Compound & Case & Functional & Remark & Result \\
\hline
Si(110) slab with H atoms on the remaining surface sites & band of the bend of SiH bonded to three Si (4 modes per cell) at the reacting site before the step BH3(g) → BH2* + H* (at two bonded surface atoms (bare Si and bare Si)), cell covering 1.3 square nanometres & r2SCAN+rVV10 & - & ν̃_harm of the band's lowest-wavenumber component 616 cm⁻¹; maximum harmonic wavenumber among the band's modes 641 cm⁻¹ \\
amorphous SiO2 surface with 4.1 OH groups per nm² & band of the antisymmetric deformation of CH3 bonded to Si (6 modes per cell) at the reacting site after the step O-H* + SiMe3Cl → O-SiMe3* + HCl, cell covering 1.5 square nanometres & r2SCAN+rVV10 & such values missed their lab check in r2SCAN+rVV10; one small patch, and a learned potential made the glass; the product may have lower forms & ν̃_harm of the band's lowest-wavenumber component 1432 cm⁻¹; maximum harmonic wavenumber among the band's modes 1471 cm⁻¹; harmonic vibrational frequency for an electric field normal to the surface 1452 cm⁻¹; harmonic frequency ω as probed by a surface-parallel IR field 1459 cm⁻¹ \\